Computed values

## IrIn3 in P42/mnm
r2SCAN results
mean Bader charge (Ir): -1.22 e
mean Bader charge (In): 0.41 e

## triclinic Ti5Cr5La8Ca2O30 in P-1
r²SCAN+U results
mean Bader charge (Ca): 1.61 e
mean Bader charge (La): 2.14 e
mean Bader charge (Cr): 1.86 e
mean Bader charge (Ti): 2.18 e
mean Bader charge (O): -1.35 e

## InRuO4 in P21/c
r2SCAN results
mean Bader charge (In): 2.03 e
mean Bader charge (Ru): 2.18 e
mean Bader charge (O): -1.05 e

## Ca2LaSnO in P4/mmm
r2SCAN results
mean Bader charge (Ca): 1.30 e
mean Bader charge (La): 1.28 e
mean Bader charge (Sn): -2.35 e
mean Bader charge (O): -1.53 e

## rhombohedral Am6YO12 in R-3
r2SCAN results
mean Bader charge (Y): 2.22 e
mean Bader charge (Am): 2.21 e
mean Bader charge (O): -1.29 e

## tetragonal AgSe3 in I4/mmm
r2SCAN results
mean Bader charge (Ag): 0.41 e
mean Bader charge (Se): -0.14 e

## monoclinic Nb3TaSe8 in Pm
r²SCAN+rVV10 results
mean Bader charge (Ta): 1.67 e
mean Bader charge (Nb): 1.52 e
mean Bader charge (Se): -0.78 e

## monoclinic SnSc6Ge2S3 in C2/m
r2SCAN results
mean Bader charge (Sc): 1.61 e
mean Bader charge (Sn): -1.49 e
mean Bader charge (Ge): -1.82 e
mean Bader charge (S): -1.51 e

## ScFeRu in Imma
r2SCAN results
mean Bader charge (Sc): 1.52 e
mean Bader charge (Fe): -0.25 e
mean Bader charge (Ru): -1.27 e

## Ra3MgTa2O9 in P-3m1
r2SCAN results
mean Bader charge (Ra): 1.62 e
mean Bader charge (Mg): 1.77 e
mean Bader charge (Ta): 2.94 e
mean Bader charge (O): -1.39 e

## Na3Li(NO3)4 in R32
r2SCAN results
mean Bader charge (Na): 0.90 e
mean Bader charge (Li): 0.94 e
mean Bader charge (N): 0.90 e
mean Bader charge (O): -0.61 e

## orthorhombic Ga6RuCo5 in Cmmm
r2SCAN results
mean Bader charge (Co): -0.31 e
mean Bader charge (Ru): -0.76 e
mean Bader charge (Ga): 0.38 e

## hexagonal MnK6Se4 in P6_3mc
r²SCAN+rVV10 results
mean Bader charge (K): 0.78 e
mean Bader charge (Mn): 1.04 e
mean Bader charge (Se): -1.43 e

## orthorhombic GaIn2Mg4 in Cmcm
r2SCAN results
mean Bader charge (Mg): 1.42 e
mean Bader charge (In): -1.72 e
mean Bader charge (Ga): -2.24 e

## hexagonal BiK2Fr4Sb in P-6m2
r²SCAN+rVV10 results
mean Bader charge (Fr): 0.59 e
mean Bader charge (K): 0.71 e
mean Bader charge (Bi): -1.86 e
mean Bader charge (Sb): -1.91 e

## Sr4SnSi3 in Pmm2
r2SCAN results
mean Bader charge (Sr): 1.31 e
mean Bader charge (Sn): -1.21 e
mean Bader charge (Si): -1.34 e

## rhombohedral Al2Ni15La2 in R-3m
r2SCAN results
mean Bader charge (La): 1.45 e
mean Bader charge (Ni): -0.40 e
mean Bader charge (Al): 1.57 e

## ilinskite (NaCu5O8Se2Cl3)
r²SCAN+U results
mean Bader charge (Na): 0.90 e
mean Bader charge (Cu): 1.21 e
mean Bader charge (Se): 2.09 e
mean Bader charge (Cl): -0.71 e
mean Bader charge (O): -1.12 e

## orthorhombic RhCe in Cmcm
r2SCAN results
mean Bader charge (Ce): 1.26 e
mean Bader charge (Rh): -1.26 e

## tetragonal Al2Ir2FeMnTi2 in P-4m2
r2SCAN results
mean Bader charge (Ti): 1.43 e
mean Bader charge (Mn): 0.09 e
mean Bader charge (Fe): -0.54 e
mean Bader charge (Ir): -3.02 e
mean Bader charge (Al): 1.81 e

## Sr11Ir4O24 in I41/a
r2SCAN results
mean Bader charge (Sr): 1.63 e
mean Bader charge (Ir): 2.34 e
mean Bader charge (O): -1.14 e

## triclinic C10H11NO3S in P-1
r²SCAN+rVV10 results
mean Bader charge (C): 0.15 e
mean Bader charge (H): 0.06 e
mean Bader charge (O): -1.29 e
mean Bader charge (N): -1.44 e
mean Bader charge (S): 3.14 e

## tetragonal Mo2WTa3 in P4/mmm
r2SCAN results
mean Bader charge (Ta): 0.61 e
mean Bader charge (W): -0.73 e
mean Bader charge (Mo): -0.55 e

## hexagonal ReCs3Cl8 in P6_3mc
r²SCAN+rVV10 results
mean Bader charge (Cs): 0.87 e
mean Bader charge (Re): 1.97 e
mean Bader charge (Cl): -0.57 e

## monoclinic BiPoO4 in Cc
r2SCAN results
mean Bader charge (Bi): 2.04 e
mean Bader charge (Po): 2.70 e
mean Bader charge (O): -1.18 e

## ZrNiGa2 in I4mm
r2SCAN results
mean Bader charge (Zr): 1.48 e
mean Bader charge (Ni): -0.84 e
mean Bader charge (Ga): -0.32 e

## orthorhombic InAu5K3 in Imma
r2SCAN results
mean Bader charge (K): 0.77 e
mean Bader charge (Au): -0.48 e
mean Bader charge (In): 0.06 e

## tetragonal Zn7AgLa2 in P-4m2
r2SCAN results
mean Bader charge (La): 1.51 e
mean Bader charge (Ag): -0.60 e
mean Bader charge (Zn): -0.35 e

## ZrCuAgZn in F-43m
r2SCAN results
mean Bader charge (Zr): 1.47 e
mean Bader charge (Cu): -0.55 e
mean Bader charge (Ag): -0.60 e
mean Bader charge (Zn): -0.33 e

## Sc3Zr2TaN6 in C2/m
r2SCAN results
mean Bader charge (Sc): 1.79 e
mean Bader charge (Zr): 2.05 e
mean Bader charge (Ta): 2.11 e
mean Bader charge (N): -1.93 e

## orthorhombic Au3PtSr4 in Pmm2
r2SCAN results
mean Bader charge (Sr): 1.36 e
mean Bader charge (Pt): -1.55 e
mean Bader charge (Au): -1.30 e

## La3Ir2Pd2Sn4 in Immm
r2SCAN results
mean Bader charge (La): 1.59 e
mean Bader charge (Ir): -1.08 e
mean Bader charge (Pd): -1.04 e
mean Bader charge (Sn): -0.13 e